Calculated properties

Calculations on the (001) surface of NbPS (space group Immm) (5.9 Å film) with PBEsol yield a specific surface energy of 1.57 J/m^2.